RuO4 adsorbed on Ru(0001), with a full layer of H in fcc hollows, coverage 0.99 per nm², intact by rev-vdW-DF2 (remark: at best metastable, as a reacted form is lower in r2SCAN+rVV10) => shortest O(adsorbate)-Ru(surface) bond length 2.23 Å